Compound  Symmetry  Case  Functional  Result
Ir2Si  Pnma  (001) surface  r2SCAN  surface energy 2.16 J/m²
AgHgVO4  C2/c, No. 15  gap: HSE06, wavelength: 352, thickness: 500  r2SCAN  computed Kane energy of the transition across the least direct gap 0.01 eV
LiGe3P3  I4/m, No. 87  -  HSE06  computed least direct gap 2.07 eV
YAM (Y4Al2O9)  -  -  an estimate of Ce³⁺'s light (r2SCAN+U ΔSCF and a learned potential's force constants)  estimated Stokes shift of Ce³⁺ 0.19 eV; estimated width of each of Ce³⁺'s two emission bands at 300 K 184 meV
(010) wolframite InNbO4 surface  -  -  r2SCAN  ionization energy 7.30 eV
PtTi2O6  P-31m, No. 162  -  r2SCAN  volume 10.3 Å³ per atom
Ga10Si2O19  Cmc21  (110) surface  r2SCAN  surface energy 1.14 J/m²
BaNd5Te8  I-4, No. 82  -  r2SCAN+rVV10  density 6.99 g/cm³; energy above competing phases 35 meV/atom; states at Fermi level 0.51 per eV per atom